HfCrP (P-62m), (10-10) surface, 22.7 Å film; r2SCAN; net moment: 0.22 μB per atom
Fe2 Ni1 Pt1 (#119), (100) surface, 7.3 Å film; TM (remark: doubtful: it includes the strain energy of another functional's geometry); surface energy: 2.76 J/m²
Nb5 Pt1 Ru6 (#12); r2SCAN; lattice constant a: 8.056 Å; lattice constant b: 12.77 Å; lattice constant c: 4.296 Å
Mg3 Se4 Sn1 (#121), (100) surface, 12.3 Å film; r2SCAN; calculated band gap: 0.48 eV
Au3 Sr1 Zn2 (#191); PBEsol+D3(BJ); density of states within about 0.4 eV of the Fermi level: 0.385 states/eV per atom
YPt2Zn (P4/mmm), neutral Zn-on-Y antisite, 32-atom cell, from the pure elements; OFR2 (remark: doubtful: it includes the strain energy of another functional's geometry); defect formation energy: 2.34 eV
Y2MnGa3 (P63/mmc), (10-10) surface, 14.3 Å film; r2SCAN+rVV10; calculated band gap: 0.00 eV
O3 V1 Zn1 (#63), (010) surface, 15.2 Å film; r2SCAN+rVV10; net moment: 0.20 μB per atom
BaPtPdAl2 (Cmme), Rb substituting for Ba, 1 in 6; HISS; density of states within about 0.4 eV of the Fermi level: 0.449 states/eV per atom
Sc3Hf (Pmmn); r2SCAN; density of states within about 0.4 eV of the Fermi level: 1.435 states/eV per atom; shear modulus (Hill average): 37.18 GPa; Young's modulus (Hill average): 94.22 GPa; Poisson's ratio (Hill average): 0.267; longitudinal speed of sound in a polycrystal: 4.636 km/s; transverse speed of sound in a polycrystal: 2.613 km/s
Ru2 Ta1 Ti3 (#123), (110) surface, 6.5 Å film; PBEsol; work function: 4.44 eV
monoclinic ZnWO₄, substitutional Mo impurity at the W site, 1 in 4; r2SCAN; lattice constant a: 4.675 Å; lattice constant b: 5.728 Å; lattice constant c: 4.903 Å; mean distance from the doped site to its 6 nearest neighbours: 1.948 Å; change in volume per atom: -0.138 %
Co1 Pd2 Pt2 (#139), (110) surface, 7.6 Å film; HSE06; calculated band gap: 0.00 eV
RbNa2As (Pmmn); PBEsol; elastic Debye temperature: 190.8 K
N8 Ti1 V3 Zr2 (#8); HSE06 (remark: doubtful: the cell and its end members may not have kept one structure); energy of mixing from ZrTi2N4 and ZrV2N4 in the Cmcm structure: -16.85 meV/atom
KAg2VO4 (I-42m); r2SCAN; hole mass (harmonic mean over directions): 1.074 m_e
ordered Cd₀.₁₂₅Hg₀.₁₂₅Zn₀.₇₅Te₀.₃₇₅Se₀.₆₂₅ (#8); PBEsol (remark: doubtful: the gap is so narrow that the bands may be inverted); hole mass (harmonic mean over directions): 0.137 m_e
SnWMoS6, neutral S vacancy (next to 1 Mo and 2 Sn) in a sheet, 27-atom cell; LAK (remark: doubtful); work function: 5.26 eV
Mg3La4Ag (P4/mmm), neutral La vacancy (8-fold site), 32-atom cell, from the pure elements; r2SCAN+SOC (remark: doubtful: it includes the strain energy of another functional's geometry); defect formation energy: 1.74 eV
AgZn2Ga (P4/mmm), Al substituting for Zn, 1 in 16; r2SCAN; substitution energy: 0.17 eV
Fe5 Ir1 (#65), (010) surface, 13.0 Å film; r2SCAN; net moment: 2.58 μB per atom
Mn1 S2 (#186), freestanding sheet, 4 layers; MS1 (remark: doubtful); ionization potential: 5.70 eV
Ag1 Co1 La2 (#11), (010) surface, 8.9 Å film; HSE06; calculated band gap: 0.00 eV
Mg2 Rh2 Sr1 (#127), (100) surface, 11.6 Å film; optB88-vdW; work function: 3.46 eV
Y2SnC (P63/mmc), (11-20) surface, 5.4 Å film; HSE06 (remark: doubtful: it includes the strain energy of another functional's geometry); surface energy: 1.28 J/m²
RuNi3Cu2 (P3m1), (11-20) surface, 6.3 Å film; PBEsol; work function: 4.63 eV
Nb1 Ru5 Ti4 (#123); r2SCAN; energy of formation: -0.73 eV per atom
Li2 O1 (#136), (001) surface, 12.2 Å film; TASK (remark: doubtful); calculated smallest direct gap: 4.881 eV
Ag1 Al1 Co2 (#156); r2SCAN+rVV10 (remark: doubtful: it includes the strain energy of another functional's geometry); energy of formation: 0.11 eV per atom
Mg2Cd2SeTe3 (Pm); PBEsol; mean electron mass: 0.13 electron masses
Ca1 Nb3 O8 (#8); r2SCAN; lattice constant a: 13.21 Å; lattice constant b: 3.901 Å; lattice constant c: 6.964 Å; density: 4.291 g/cm³; mean distance to the nearest neighbour: 1.938 Å; β of the conventional cell: 105.5 °
As1 Co1 Nb4 (#124), neutral vacant Co site, 24-atom cell; PBEsol; density of states within about 0.4 eV of the Fermi level: 0.886 states/eV per atom